Calculated properties

Calculations on a nickel-for-aluminum substitution (site 1 of 2) in WPt12Al3 (space group P4/mmm, No. 123) (1 of 6 replaced) with DFT-r2SCAN yield a lattice parameter a of 3.906 Å, a unit cell dimension c of 15.63 Å, an average distance from the dopant site to its 12 nearest neighbors of 2.752 Å and a volumetric strain based on volume per atom of -0.242 %. Calculations on S substituting for O in K2H2MnOF5 (space group P21/m) (1 in 4) with DFT-HSE06 (remark: not the ground state) yield a lattice parameter a of 6.293 Å, a unit cell dimension b of 8.187 Å, a unit cell dimension c of 6.341 Å, an average distance from the dopant site to its 2 nearest neighbors of 1.352 Å and a volumetric strain based on volume per atom of 2.910 %.